crystal & symmetry & measured & theory & remark & result \\
\hline
gallium aluminum chromium selenide (Ga2AlCrSe6) & C2/c & - & r2SCAN meta-GGA & - & vibrational free energy (50 K) 31 meV/atom; vibrational free energy (100 K) 27 meV/atom; vibrational free energy (200 K) 7 meV/atom; vibrational free energy (298 K) -24 meV/atom; vibrational free energy (600 K) -160 meV/atom; vibrational free energy (1000 K) -401 meV/atom \\
hafnium zirconate & P-4m2 & Hf0.5Zr0.5O2 (alloy, Pca21): static permittivity = 36 (10 nm film, 1 kHz, zero bias, oxygen-rich (10 s ozone dose), ferroelectric, small-signal capacitance) & r2SCAN meta-GGA & - & static dielectric constant 74.9 \\
BaUO4 & Pbcm & - & r2SCAN meta-GGA & - & calculated band gap 2.37 eV \\
Al2GeO & I-42d & - & r2SCAN with spin–orbit coupling & The undoped crystal's own electrons and holes change the coefficient by 10 μV/K or more up to 10²⁰ per cm³ at 300 K, up to 10²¹ at 600 K and up to 10²¹ at 900 K, and the second set's often at heavier doping and lower temperature too. Those values hang on the overlap, and on giving electrons and holes the same relaxation time. r2SCAN can close a real gap. HSE06 gives these bands no gap & undoped Seebeck coefficient (a, 300 K) 14 μV/K; undoped Seebeck coefficient (a, 600 K) 20 μV/K; undoped Seebeck coefficient (a, 900 K) 20 μV/K; undoped Seebeck coefficient (c, 300 K) 1 μV/K; undoped Seebeck coefficient (c, 600 K) 2 μV/K; undoped Seebeck coefficient (c, 900 K) 10 μV/K \\
Zr2CN & P4/mmm & - & r2SCAN meta-GGA & - & plasma energy 6.2 eV; root mean square Fermi speed 0.89 ×10⁶ m/s; coupling weighted logarithmic mean phonon energy 37 meV; coupling weighted root mean square phonon energy 46 meV; lambda times mean square phonon energy 1100 meV²; phonon energy below which half of lambda lies 33 meV \\
bismuth zinc scandium oxide (BiZn2ScO6) & R3 & - & r2SCAN meta-GGA & - & mean longitudinal polar phonon 62 meV \\
magnesium mercury oxide (Mg3HgO4) & Pmn2_1 & - & r2SCAN meta-GGA & - & strongest infrared line 402 cm-1; strongest infrared line's intensity 521 km/mol; total infrared intensity 4362 km/mol; highest polar longitudinal frequency 662 cm-1 \\
chalcopyrite zinc tin antimonide & - & - & r2SCAN+rVV10 & - & volume 31.1 Å³ per atom \\